| compound | symmetry | system | functional | remark | result |
|---|---|---|---|---|---|
| ZnHg4Se4Te | I-4m2 | - | DFT-PBEsol | - | lowest ω_opt(Γ) (< 0 if imaginary) 13.46 cm^-1 |
| InGa3Sb2As2 | Amm2 | - | HISS | - | mean atomic volume 26.7 Å^3/atom |
| V3Mo2 | R-3m | - | AM05 | - | mean atomic volume 13.8 Å^3/atom |
| Sr2CaTe3 | P-3m1 | - | PBEsol on HSE06 bands+SOC | - | orientation-averaged electron mobility at 300 K 70.02 cm²/(V s); electron mobility perpendicular to the c axis at 300 K 69.99 cm²/(V s); mobility of electrons parallel to the c axis at T = 300 K 70.08 cm²/(V s); μp at 300 K (isotropic average) 52.06 cm²/(V s); in-plane (ab) hole mobility at 300 K 50.13 cm²/(V s); μh,c (300 K) 55.94 cm²/(V s) |
| Zr2SnS5Se | P3m1 | - | r²SCAN+D3(BJ) | without LO-TO splitting | top zone-centre optical mode 355 cm^-1 |
| MgCd3Te4 | P3m1 | - | DFT (LDA) | - | formation energy from the elements -0.41 eV/atom |
| Ba2PbS3 | P-3m1 | - | DFT-PBEsol | - | calculated energy band gap 1.93 eV |
| Ca2GeS3 | P-3m1 | - | DFT-PBEsol | - | formation energy from the elements -1.52 eV/atom |
| Pd3Cu2 | R-3m | at 8 GPa | DFT-r2SCAN | - | lowest ω_opt(Γ) (< 0 if imaginary) 64.06 cm^-1 |
| Pt3RhCu2Al6 | I4mm | - | DFT-PBEsol | - | density of states N(E) averaged over approximately EF ± 0.4 eV 0.348 states/eV per atom |
| TiTaNbRu3 | P3m1 | - | DFT-PBEsol | - | lowest ω_opt(Γ) (< 0 if imaginary) 107.5 cm^-1 |
| ZnHg3S4 | Amm2 | - | DFT-HSE06 | - | E_mix (ref. ZnS and HgS, both P42/mnm) 18.97 meV/atom |
| Cd8S6TeSe | Pm | - | DFT-HSE06 | - | mean atomic volume 27.0 Å^3/atom |
| Ti2AgAl3 | Cmmm | -0.75% biaxial strain in the (010) plane | DFT-HSE06 | - | lowest ω_opt(Γ) (< 0 if imaginary) 116.2 cm^-1 |
| Ge3O4 | P21/c | +1.5% uniaxial strain along [001] | DFT-HSE06 | - | calculated Eg (direct) 3.471 eV |
| CaMgAsI | R-3m | on the lattice of CaMgSbI | DD-RSH-CAM | - | calculated energy band gap 3.28 eV |